Simulation summary

At the WC level, SrTe2 (I4/mcm) shows a calculated Eg (direct) of 1.280 eV.

According to MS1, a hafnium-on-niobium substitution in Nb2Zn3Ga (R-3m) (1 out of 8) (remark: doubtful: it includes the strain energy of another functional's geometry) has an energy of substitution of -0.16 eV.

According to LDA, the Na2SrO2 (11-20) surface (P-3m1) (7.5-Å-thick slab) has a calculated energy gap of 1.98 eV.

According to HSE06, Pd8Sn3 (C2/m) has a DOS within ~0.4 eV of EF of 0.296 states/eV per atom.